PBEsol predicts that Re replacing P in CuPN2 [I-42d, tetragonal] (on 1 of 10 sublattice sites) (remark: doubtful: two programs disagree under PBEsol) has a substitution energy of 2.6 eV. PBEsol gives In replacing Pd in L12 FePd3 (on 1 of 24 sublattice sites) a substitution energy of -0.6 eV. r2SCAN+rVV10 gives Te substituting for Se in LiInSe2 [I41/amd] (1 in 16) a substitution energy of 0.8 eV. N12 predicts that As replacing Si in half-Heusler LiAlSi (on 1 of 16 sublattice sites) has a substitution energy of -0.2 eV. r2SCAN predicts that Si replacing Ge in clinopyroxene magnesium metagermanate (on 1 of 8 sublattice sites) has a substitution energy of -3.5 eV. LDA gives Ca replacing Ru in B20 ruthenium monosilicide (on 1 of 16 sublattice sites) (remark: doubtful: it includes the strain energy of another functional's geometry) a substitution energy of 2.2 eV. PET-OMat-S (machine-learned potential) gives Hg replacing Ga in Ti4GaC2S [P-6m2, hexagonal] (on 1 of 4 sublattice sites) a substitution energy of 0.9 eV. vdW-DF3-opt1 predicts that Zr replacing Ca in Ca2Pd3Zn [R-3m, rhombohedral] (on 1 of 8 sublattice sites) (remark: doubtful: it includes the strain energy of another functional's geometry) has a substitution energy of 1.1 eV. PBEsol gives Li substituting for Ag in Ta8Ag [I4/mmm] (1 in 5) a substitution energy of 0.8 eV. AM05 predicts that As substituting for Ga in Nb2GaC MAX phase [P63/mmc] (1 in 8) (remark: doubtful: it includes the strain energy of another functional's geometry) has a substitution energy of 0.0 eV. HSE06 gives Pb substituting for In (12-fold site) in ScPdIn2 [C2/m] (1 in 16) a substitution energy of 0.3 eV. MS0 predicts that Al replacing B (site 6 of 6) in B6As5Sb [Pm, monoclinic] (on 1 of 24 sublattice sites) (remark: doubtful: it includes the strain energy of another functional's geometry) has a substitution energy of 0.5 eV. rev-vdW-DF2 gives Re replacing Mo in TaVMoRu [P4mm, tetragonal] (on 1 of 8 sublattice sites) (remark: doubtful: it includes the strain energy of another functional's geometry) a substitution energy of -0.4 eV. r2SCAN gives Pb replacing Ge in Sc3CoIn3Ge2 [P31m, trigonal] (on 1 of 6 sublattice sites) a substitution energy of 1.2 eV. PBEsol predicts that Tl substituting for Sn in Cd3SnSe4 [I-42m] (1 in 4) has a substitution energy of 0.0 eV. PBEsol predicts that As replacing N (site 1 of 3) in Ba5CrN5 [C2/m, monoclinic] (on 1 of 20 sublattice sites) has a substitution energy of -0.1 eV. PET-OMAD-S (machine-learned potential) gives In substituting for Cu in L10 AuCu [P4/mmm] (1 in 16) (remark: doubtful: it relaxed to a cell whose proportions differ from the given one's by over 8%) a substitution energy of 0.0 eV. PBEsol predicts that Cr replacing Pt in Sn3PtS7Te [R3m, rhombohedral] (on 1 of 4 sublattice sites) has a substitution energy of -0.3 eV. r2SCAN gives Si replacing Al in Sr3TaAl2O9 [P-3m1, trigonal] (on 1 of 6 sublattice sites) (remark: doubtful) a substitution energy of -1.0 eV. rVV10 predicts that Bi replacing S (next to 3 Mo) in WMo3S4Te4 [P-6m2, hexagonal] (on 1 of 16 sublattice sites) has a substitution energy of 2.0 eV. SevenNet-l3i5 (machine-learned potential) gives Zn replacing Ga (10-fold site) in ScFeGa3 [Pm-3m, cubic] (on 1 of 18 sublattice sites) a substitution energy of 0.2 eV. optB88-vdW gives In substituting for Cd in CdZn3Te4 [R3m] (1 in 4) (remark: doubtful: it includes the strain energy of another functional's geometry) a substitution energy of 0.8 eV. HSE06 gives K replacing Rb (8-fold site) in Rb3MgH5 [I4/mcm, tetragonal] (on 1 of 12 sublattice sites) a substitution energy of 0.0 eV. MACE-MPA-0 (machine-learned potential) gives S replacing Se (site 1 of 2) in Y4ZnSe3 [I4/mmm, tetragonal] (on 1 of 12 sublattice sites) a substitution energy of -0.4 eV.